YNb2V2Fe8 (space group P6/mmm)
functional: r2SCAN meta-GGA
formation energy: -0.02 eV/atom

cubic lanthanum diiodide (LaI₂) (space group F-43m, no. 216)
functional: r2SCAN+rVV10
formation energy: -1.60 eV/atom